clean W(110), reaction MoO2Cl2 → MoOCl2* + O* at a full inhibitor layer of acetylacetone (enol) (bound by Hacac → C5H7O2* + ½ H2; 2.7 per nm²), 1.48 nm² cell by rev-vdW-DF2//r2SCAN+rVV10 (remark: not checked against measurements; from a constrained structure, not a true saddle; the top may be a constrained point on the way into the layer) → transition-state energy (relative to the separated reactants) -0.03 eV, shift of the transition-state energy by the inhibitor (inhibited less uninhibited surface, each at its best site) 4.34 eV